crystal & space group & method & remark & result \\
\hline
elemental phosphorus & P2/m, no. 10 & LDA (VWN) & - & D(E) averaged from about 0.4 eV below to about 0.4 eV above E$_{F}$ 0.065 states/eV per atom \\
CoHfInNi & I-4m2, no. 119 & r2SCAN meta-GGA & - & D(E) averaged from about 0.4 eV below to about 0.4 eV above E$_{F}$ 0.291 states/eV per atom; spin polarization near E$_{F}$ 25.32 %; largest on-site spin moment 1.569 μB \\
CoNiS$_{2}$ & P-4m2, no. 115 & HSE06 hybrid DFT & doubtful: the cells may be in different spin or electronic states, so their differences needn't come from the stated change & D(E) averaged from about 0.4 eV below to about 0.4 eV above E$_{F}$ 0.203 states/eV per atom; spin polarization near E$_{F}$ -57.60 %; largest on-site spin moment 2.426 μB \\
CoGe$_{2}$Ni$_{4}$PdPt$_{2}$Si$_{2}$ & I4mm, no. 107 & r2SCAN meta-GGA & - & D(E) averaged from about 0.4 eV below to about 0.4 eV above E$_{F}$ 0.385 states/eV per atom; maximum zone-centre vibrational frequency of the computational cell 416.5 cm-1; mixing enthalpy with respect to P4mm PdPtNi$_{2}$GeSi and P4mm CoPtNi$_{2}$GeSi -2.661 meV atom⁻¹ \\